DFT results

orthorhombic HfTaB4 in No. 71 | r2SCAN+D3(BJ)-ATM+SOC | density of states within about 0.2 eV of the Fermi energy 0.216 states/eV per atom
cubic Cu2In in No. 227 | r2SCAN+SOC | density of states within about 0.2 eV of the Fermi energy 0.225 states/eV per atom
rhombohedral Sc2Co3Ga in No. 166, under uniaxial strain of +1% in the [1-100] direction, other dimensions fixed | hybrid DFT (HSE06) | density of states within about 0.2 eV of the Fermi energy 0.457 states/eV per atom | strain energy 0.969 meV atom⁻¹ | uniaxial stress (tension positive) 2.224 GPa
MnAl in Pm-3m, -0.8% biaxial strain in the (110) plane | r2SCAN+SOC | density of states within about 0.2 eV of the Fermi energy 0.526 states/eV per atom | largest atomic spin magnetic moment 3.331 Bohr magnetons | maximum magnitude of the site-projected orbital moment 0.012 Bohr magnetons [experiment: unstrained MnAl (τ, P4/mmm): ordered moment 1.94 μB (for Mn)]
SrIn4AgPd2 in Immm | DFT (LDA) | density of states within about 0.2 eV of the Fermi energy 0.353 states/eV per atom
BaSrZn2In2 in P-3m1 | SG4 | density of states within about 0.2 eV of the Fermi energy 0.475 states/eV per atom
Ca4TeSI2 in P2/m, on the lattice of Ba4TeSI2 | r2SCAN+SOC | density of states within about 0.2 eV of the Fermi energy 0.509 states/eV per atom
TiNiCo5 in P4/mmm | BEEF-vdW | density of states within about 0.2 eV of the Fermi energy 1.314 states/eV per atom | spin polarisation near the Fermi level -71.29 % | largest atomic spin magnetic moment 1.630 Bohr magnetons
Ti5CuAl4 in P4/mmm | SCAN | density of states within about 0.2 eV of the Fermi energy 0.757 states/eV per atom
RuPt5 in Cmmm | DFT (r2SCAN) | density of states within about 0.2 eV of the Fermi energy 1.470 states/eV per atom
GaAg3 in P-6m2, on the lattice of AuAg3 | hybrid DFT (HSE06) | density of states within about 0.2 eV of the Fermi energy 0.217 states/eV per atom
WC-type HfS, ε_biax = -2.4% in the (11-20) plane | mBEEF | density of states within about 0.2 eV of the Fermi energy 0.056 states/eV per atom | strain energy 18.67 meV atom⁻¹ | mean in-plane stress σ_∥ (positive = tensile) -7.604 GPa
tetragonal V4MoC4 in No. 87 | HSEsol+SOC | density of states within about 0.2 eV of the Fermi energy 0.340 states/eV per atom
AlB2-type TaB2 in No. 191, +2.4% biaxial strain in (10-10), no Poisson relaxation | BEEF-vdW | density of states within about 0.2 eV of the Fermi energy 0.388 states/eV per atom | average electron speed at the Fermi level 7.842 10⁵ m/s | strain energy 22.57 meV atom⁻¹ | mean in-plane stress σ_∥ (positive = tensile) 15.66 GPa
InBP2 in R3m, +2.4% uniaxial strain along [1-100], other dimensions held | DFT-PBEsol | density of states within about 0.2 eV of the Fermi energy 0.075 states/eV per atom | strain energy 3.497 meV atom⁻¹ | uniaxial stress (tension positive) 2.667 GPa
cubic CrRh3 in No. 221 | WC | density of states within about 0.2 eV of the Fermi energy 0.961 states/eV per atom | average electron speed at the Fermi level 4.704 10⁵ m/s | spin polarisation near the Fermi level 37.67 % | largest atomic spin magnetic moment 1.743 Bohr magnetons